VO2(M)
functional: r2SCAN
difference in %R between polarizations (λ = 633 nm): 5 points
imaginary part of the interband dielectric function averaged over 800–2500 nm: 14.9
average 700–1350 nm optical absorption per particle volume for a small spherical nanoparticle in water: 21.4 μm² per μm³
average 400–700 nm optical absorption per particle volume for a small spherical nanoparticle in water: 6.3 μm² per μm³

iron oxide Fe9O10 [P-1]
functional: HSE06
computed smallest valence-to-conduction band separation at the same k-point: 1.82 eV
mass per unit volume: 5.62 g cm⁻³
energy relative to competing phases: 37 meV/atom

Cu2ZnO4 [I41/amd], temperature: 1000
functional: Boltzmann equation in r2SCAN+U
mean relative phonon linewidth at 1000 K (BTE, r2SCAN+U): 5.17 %

Tc2Al intermetallic [I4/mmm], (110) surface
functional: PBEsol
WF: 4.71 eV